Calculated properties

Within r²SCAN shifted to the HSE06 gap, tetragonal AgBiCu2F8 [I422] is found to have a refractive index perpendicular to the c axis at 589 nm of 1.70 and a refractive index at 589 nm for light polarized along c of 1.74. cubic La5Ir3In2 [I213] was studied in DFT (r2SCAN), where its indium 5s occupation number per atom equals 1.2, its centre of gravity of the occupied In 5s states with respect to the Fermi energy equals -5.87 eV, its indium 5p occupation number per atom equals 2.0 and its centre of gravity of the occupied In 5p states with respect to the Fermi energy equals -2.28 eV. Within hybrid DFT (HSE06), triclinic TlPuSiS4 [P-1] is found to have a calculated band gap of 2.75 eV. Within DFT (r2SCAN), tetragonal Ca4BiPO [I4mm] is found to have an elastic tensor component C11 of 112 GPa, an elastic tensor component C12 of 30.0 GPa, an elastic tensor component C13 of 25.0 GPa, an elastic tensor component C33 of 93.8 GPa, an elastic tensor component C44 of 35.0 GPa and an elastic tensor component C66 of 42.8 GPa. Within DFT (r2SCAN), tetragonal Sr2Pd4CuSb3 [P-4m2] is found to have a heat of formation of -0.75 eV/atom. Within DFT (r2SCAN), tetragonal Dy2FeGa8 [P4/mmm] is found to have a nearest-neighbour Fe–Ga distance of 2.48 Å, a d_NN(Ga–Ga) of 2.60 Å and a nearest-neighbour Dy–Ga distance of 2.98 Å. tetragonal Mn4N3 [I4/mmm] was studied in DFT (r2SCAN), where its K_0 equals 141 GPa. Within DFT (r2SCAN), hexagonal RhPtSn [P63/mmc] is found to have a shear modulus of 38.3 GPa, a Young's modulus E of 108 GPa, a ν of 0.41, a density of 14.1 g/cm³, a bulk modulus B of 200 GPa and a universal anisotropy index A^U of 1.8.